Mo-site-doped 2H-MoS2 (P63/mmc) with an atomic ratio Hf/(Mo + Hf) of 4.17% (7.7×10²⁰ cm⁻³), layered bulk, ordered neutral dopant array, undoped-host r2SCAN+rVV10 cell, -6m2 site by r2SCAN+rVV10 (remark: not checked against measurements) → mean nearest-neighbor distance of Hf 2.489 Å, displacement of Hf from the lattice site 0.00 Å, mean nearest-neighbor distance of the replaced atom in the undoped host 2.405 Å